Simulation summary

Crystal; Space group; Theory; Remark; ΔH_mix relative to Pb3Zr2TiO9 (Cm) and Pb3Hf2TiO9 (Cm) [meV per atom]
Pb3HfZrTiO9; Cm; r2SCANh; doubtful: it includes the strain energy of another functional's geometry; 0.466